Formula	Space group	Functional	Result
Ti2Pd2Cu2InGa	P-4m2	DFT (r2SCAN)	average QTAIM charge of Ti 1.42 e; average QTAIM charge of Pd -1.14 e; average QTAIM charge of Cu -0.43 e; average QTAIM charge of In 0.13 e; average QTAIM charge of Ga 0.15 e
morinite (NaCa₂Al₂(PO₄)₂(OH)F₄·2H₂O)	-	DFT (r2SCAN)	average QTAIM charge of F -0.88 e
KSb4F13	I4/m	r2SCAN+rVV10	average QTAIM charge of K 0.90 e; average QTAIM charge of Sb 2.22 e; average QTAIM charge of F -0.75 e
In₂MgTi₅	Amm2	DFT (r2SCAN)	average QTAIM charge of Mg 1.48 e; average QTAIM charge of Ti 0.44 e; average QTAIM charge of In -1.84 e
AcNpO₆Rb₂	Fm3̄m	DFT (r2SCAN)	average QTAIM charge of Rb 0.86 e; average QTAIM charge of Ac 2.31 e; average QTAIM charge of Np 2.93 e; average QTAIM charge of O -1.16 e
TiNbPd6	P4/mmm	DFT (r2SCAN)	average QTAIM charge of Ti 1.53 e; average QTAIM charge of Nb 1.45 e; average QTAIM charge of Pd -0.50 e
AgCa₂	Pnma	DFT (r2SCAN)	average QTAIM charge of Ca 0.88 e; average QTAIM charge of Ag -1.77 e
AsBrHg₂	Pmma	r2SCAN+rVV10	average QTAIM charge of Hg 0.31 e; average QTAIM charge of As -0.07 e; average QTAIM charge of Br -0.56 e
AgGa₁₂La₄	Im3̄m	DFT (r2SCAN)	average QTAIM charge of La 1.34 e; average QTAIM charge of Ag -0.44 e; average QTAIM charge of Ga -0.41 e
CoNaSe₃Zr	P2₁/m	DFT (r2SCAN)	average QTAIM charge of Na 0.88 e; average QTAIM charge of Co 0.41 e; average QTAIM charge of Zr 1.97 e; average QTAIM charge of Se -1.09 e
Ca₃Ga₄Sc	P4/mmm	DFT (r2SCAN)	average QTAIM charge of Ca 1.29 e; average QTAIM charge of Sc 1.41 e; average QTAIM charge of Ga -1.32 e
P₂Pd₂Rh₅Sc₃	I4/mmm	DFT (r2SCAN)	average QTAIM charge of Sc 1.66 e; average QTAIM charge of Rh -0.55 e; average QTAIM charge of Pd -0.72 e; average QTAIM charge of P -0.39 e
PbFCl-type CaClH	P4/nmm	DFT (r2SCAN)	average QTAIM charge of Ca 1.55 e; average QTAIM charge of H -0.72 e; average QTAIM charge of Cl -0.83 e
B₄HoNi	I4/mmm	DFT (r2SCAN)	average QTAIM charge of Ho 1.80 e; average QTAIM charge of Ni -0.11 e; average QTAIM charge of B -0.42 e
B₄EuOs₄	P4₂/n	DFT (r2SCAN)	average QTAIM charge of Eu 1.48 e; average QTAIM charge of Os -0.21 e; average QTAIM charge of B -0.16 e
AsFeO₄	P6₄22	r2SCAN+U	average QTAIM charge of Fe 1.97 e; average QTAIM charge of As 2.95 e; average QTAIM charge of O -1.23 e